DFT results

DFT (PBEsol) run on Si(111), with one H on each top Si atom, band of the Si-H stretch of SiH bonded to three Si (5 modes per cell) at the reacting site before the step Si-H* + Hf(NEtMe)4 → Si-Hf(NEtMe)3* + HNEtMe, 1.2 nm² cell (remark: not checked against measurements) finished: infrared intensity per cell for polarization perpendicular to the surface = 58 km/mol
DFT (PBEsol) run on alpha-cristobalite SiO₂ (101) surface carrying 4.9 × 10¹⁴ single silanols/cm², band of the antisymmetric deformation of CH3 bonded to N (the higher in wavenumber of 2 such; 3 modes per cell) at the reacting site after the step O-Hf(C5H5)(NMe2)2* → O-HfH(C5H5)(NMe2)* + MeN=CH2 (earlier: HfCp(NMe2)3 binds at O-H and loses NMe2 as HNMe2), slab model with a cell area of 1.6 nm² (remark: not checked against measurements; the product may have lower forms) finished: infrared intensity per cell for polarization perpendicular to the surface = 11 km/mol